1. WVS4 (P-6m2, #187): PBE DOS within ~0.4 eV of EF 0.295 states/eV per atom, spin polarization P close to the Fermi level -19.52 %, maximum atom-resolved spin moment 0.656 Bohr magnetons
2. M'-YTaO4, As on the O site (3-fold site), 1 in 16: PBE cell spin magnetic moment 1 Bohr magnetons, maximum atom-resolved spin moment 0.588 Bohr magnetons
3. hexagonal Li3Sb (P63/mmc), (0001) surface, 4.2 Å film: PBE0@PBE EA 1.4 eV [expt.: Li3Sb (hexagonal, P63/mmc): electron affinity 2.9 eV (n-type photocathode)]
4. AgCu2Sn (P2_1/m, #11), (010) surface plane, 4.5 Å film: PBE theoretical E_gap 0.0 eV
5. θ-Al2O3 (C2/m), (100) surface, 17.4 Å film: r2SCAN nearest-neighbor distance averaged over all atoms 1.783 Å, separation of the film's two opposite outermost atomic planes 15.33 Å, shortest interatomic distance 1.744 Å
6. 2H-CuInO2, (11-20) surface plane, 6.6 Å film: PBEsol EA 4.3 eV
7. TiTaSi4 (Amm2, #38), (010) surface plane, 7.1 Å film: PBE E_surf 1.8 J m⁻²
8. Ga4PAsSb2 (Cm, #8), (010) surface plane, 4.1 Å film: PBEsol nearest-neighbor distance averaged over all atoms 2.406 Å, separation of the film's two opposite outermost atomic planes 3.031 Å, shortest interatomic distance 2.294 Å